Computed values

We ran PBE0-D3(BJ)/SMD//B3LYP-D4 with no outer waters on the aqueous ligand substitution [TaO(OH)3(H2O)2] + C7H6O2 → [Ta(C7H5O2)(OH)4(H2O)] + H2O (ligand, in any protonation state: benzoate) (remark: not checked against measurements, and ωB97M-V/SMD's mean absolute error on binding constants is 8.1 log units) and found that its log10 of the equilibrium constant at 25 °C is 5.4.
When ligand substitution in aqueous medium ([TaO(OH)3(H2O)2] + C2H2O4 ⇄ [Ta(C2O4)(OH)3(H2O)] + 2 H2O) (ligand, in any protonation state: oxalate) is calculated with PBE0-D3(BJ)/SMD//B3LYP-D4 with 12 explicit outer waters (remark: not checked against measurements, and ωB97M-V/SMD's mean absolute error on binding constants is 1.8 log units), the log10 of the equilibrium constant at 25 °C is 7.8.
We ran r²SCAN-D4/SMD//B3LYP-D4 with 12 explicit outer waters on the aqueous equilibrium [VO2(H2O)4]⁺ + H3PO4 ⇌ [VO2(H3PO4)(H2O)3]⁺ + H2O (ligand, in any protonation state: phosphate) (remark: not checked against measurements, and ωB97M-V/SMD's mean absolute error on binding constants is 1.8 log units; a species often fell apart among outer waters) and found that its log10 of the equilibrium constant at 25 °C is -4.1.
When the ligand exchange [TaO(OH)3(H2O)2] + C2F3O2⁻ + H⁺ → [Ta(C2F3O2)(OH)4(H2O)] + H2O in water (ligand, in any protonation state: trifluoroacetate) is calculated with r²SCAN-D4/SMD//B3LYP-D4 with no outer waters and a literature proton hydration energy (remark: not checked against measurements, and ωB97M-V/SMD's mean absolute error on binding constants is 8.1 log units), the log10 of the equilibrium constant at 25 °C is 6.6.
We ran ωB97M-V/SMD//B3LYP-D4 with no outer waters on the aqueous equilibrium [AsO2(OH)2]⁻ + H3PO4 ⇌ [As(HPO4)(OH)4]⁻ (ligand, in any protonation state: phosphate) (remark: not checked against measurements, and ωB97M-V/SMD's mean absolute error on binding constants is 8.1 log units) and found that its log10 of the equilibrium constant at 25 °C is 1.5 and its standard Gibbs energy of reaction at 25 °C is -8.7 kJ/mol.
When the aqueous equilibrium [Zr(OH)4(H2O)2] + NO3⁻ + H⁺ ⇌ [Zr(NO3)(OH)3(H2O)2] + H2O (ligand, in any protonation state: nitrate) is calculated with ωB97M-V/C-PCM//B3LYP-D4 with no outer waters and a literature proton hydration energy (remark: not checked against measurements, and ωB97M-V/SMD's mean absolute error on binding constants is 8.1 log units), the log10 of the equilibrium constant at 25 °C is 3.4.
We ran r²SCAN-D4/SMD//B3LYP-D4 with 12 explicit outer waters on the ligand exchange [TaO(OH)3(H2O)2] + HCO3⁻ + H⁺ → [Ta(HCO3)(OH)4(H2O)] + H2O in water (ligand, in any protonation state: carbonate) (remark: not checked against measurements, and ωB97M-V/SMD's mean absolute error on binding constants is 1.8 log units) and found that its log10 of the equilibrium constant at 25 °C is 5.2.
When ligand exchange between [HfF(OH)5]²⁻ and HF in water (yielding [HfF2(OH)4]²⁻ + H2O) is calculated with r²SCAN-D4/SMD//B3LYP-D4 with no outer waters (remark: not checked against measurements, and ωB97M-V/SMD's mean absolute error on binding constants is 8.1 log units), the log10 of the equilibrium constant at 25 °C is 13.9.
We ran r²SCAN-D4/SMD//B3LYP-D4 with 12 explicit outer waters on the aqueous ligand substitution [WO2(H3SiO4)(OH)(H2O)2] + H4SiO4 → [WO2(H3SiO4)2(H2O)2] + H2O (ligand, in any protonation state: silicate) (remark: not checked against measurements, and ωB97M-V/SMD's mean absolute error on binding constants is 1.8 log units) and found that its log10 of the equilibrium constant at 25 °C is -1.1.
When the reaction [AsCl(OH)2] + Cl⁻ + H⁺ ⇌ [AsCl2(OH)] + H2O in aqueous solution is calculated with r²SCAN-D4/SMD//B3LYP-D4 with no outer waters and a literature proton hydration energy (remark: not checked against measurements, and ωB97M-V/SMD's mean absolute error on binding constants is 8.1 log units), the log10 of the equilibrium constant at 25 °C is 3.7.
When the aqueous equilibrium [MoO3(OH)]⁻ + C6H6O2 ⇌ [MoO2(C6H4O2)(OH)(H2O)]⁻ (ligand, in any protonation state: catecholate) is calculated with r²SCAN-D4/SMD//B3LYP-D4 with 12 explicit outer waters (remark: not checked against measurements, and ωB97M-V/SMD's mean absolute error on binding constants is 1.8 log units), the log10 of the equilibrium constant at 25 °C is -0.3.
We ran r²SCAN-D4/SMD//B3LYP-D4 with 12 explicit outer waters on the aqueous equilibrium [Sb(OH)4]⁻ + C4H6O6 ⇌ [Sb(C4H3O6)(OH)(H2O)]⁻ + 2 H2O (ligand, in any protonation state: L-tartrate) (remark: not checked against measurements, and ωB97M-V/SMD's mean absolute error on binding constants is 1.8 log units) and found that its log10 of the equilibrium constant at 25 °C is 13.2.